At the r2SCAN ΔSCF level, an O atom (neighbours Ga at 1.89 Å (which has 4 O), Ga at 1.89 Å (4 O), Ga at 1.98 Å (5 O)) in amorphous indium gallium zinc oxide with an atomic ratio of In:Ga:Zn = 1:2:1 (pristine, quenched model 3) (remark: not checked against measurements; a learned potential made the glass) shows an O 1s core-level binding energy shift relative to the O average in the defect-free film of 0.46 eV.
According to r2SCAN meta-GGA, interstitial B at the Σ7 (321)[-111] symmetric tilt grain boundary in CsCl-type RuAl (number of solute atoms per unit GB area = 1.0 nm⁻²) (remark: not checked against measurements) has a minimum E_seg with respect to an equivalent bulk RuAl site (negative if bound) of -1.48 eV.
At the r2SCAN+rVV10 level, the reaction [C4H9S]* + Ru(EtCp)2 → EtCp* + [C4H9S]Ru(EtCp) (Ru(EtCp)2 = bis(ethylcyclopentadienyl)ruthenium) at a full inhibitor layer of butanethiol (bound by BuSH → C4H9S* + ½ H2; 5.6 per nm²) on bare TiN(100) (1.78 nm² cell) (remark: not checked against measurements; from a constrained structure, not a true saddle; the reference layer relaxed to a lower form) shows a TS energy relative to separated reactants of 7.24 eV.
According to r2SCAN meta-GGA, Ge (Fd-3m) with N on 1.56% of the Ge sites (6.8×10²⁰ cm⁻³) (periodic array of neutral dopants, at the undoped r2SCAN lattice, site symmetry -43m) (remark: not checked against measurements) has a mean N nearest-neighbour bond length of 2.147 Å, a N offset from the regular lattice position of 0.00 Å and an avg. NN bond length of the replaced host atom (undoped) of 2.458 Å.